Computed values

| Crystal | Symmetry | Case | Method | Result |
|---|---|---|---|---|
| monoclinic Ti2RuIr2GeSi | No. 9 | - | r2SCAN | ΔH_f -0.89 eV per atom |
| hexagonal Ba9Pd6O2 | No. 189 | - | r2SCAN | crystal density 5.95 g/cc; energy relative to competing phases 129 meV per atom; cohesive energy 3.81 eV per atom; density of states at the Fermi energy 0.23 per eV per atom |
| tetragonal La2GaAlN4 | No. 82 | (101) facet | r2SCAN | specific surface energy 1.15 J m⁻² |
| RbHf2P3 | P-3m1 | - | r2SCAN | ΔH_f -1.10 eV per atom |
| orthorhombic TiAlSi | No. 63 | - | r2SCAN | magnetic moment per atom 0.00 μB per atom |
| rhombohedral Lu2Ti2O5Se2 | No. 160 | - | r2SCAN | volume per atom 15.7 A^3/atom |
| RbCuSiTe2Se | C2221 | - | r2SCAN+rVV10 | ΔH_f -0.51 eV per atom |
| InGaS2 | C2/c | - | r2SCAN+rVV10 | B_0 27 GPa |